Calculated properties

HSE06 on r2SCAN geometries gives an O atom (bonded to 1 In and 3 Zn; 3.58 Å from the defect) at an O vacancy holding two H (charge +2; as one H on metal and a hydroxyl; the missing O was bonded to 1 In, 1 Ga and 2 Zn; nearest metals Ga at 1.9 Å, Zn at 2.1 Å, Zn at 2.5 Å, In at 2.6 Å and Ga at 3.5 Å) in amorphous phase of InGaZnO4 (3 K/ps quench) (remark: such values missed their lab check; a learned potential made the glass; includes a lasting rearrangement of the glass) a quadrupole coupling C_Q of ¹⁷O of -1.13 MHz.